Computed values

LiH2AsO4 (C2/m) / HSE / calculated min. direct gap: 4.98 eV
O5V2 (P4_2/mbc) / r²SCAN / stabilization energy due to electron self-trapping: 0.15 eV / electron polaron level depth (E_CBM − ε_pol): 0.64 eV
half-Heusler PtSnZr / r²SCAN / ρ_calc: 10.37 g/cm³ / formation energy with respect to competing phases: -266 meV atom⁻¹ / cohesive energy (E_coh): 6.00 eV per atom
alpha-Ca(111) / r²SCAN / vacuum work function: 3.05 eV; vs lab value: Ca (Fm-3m): work function = 2.87 eV (photoelectric)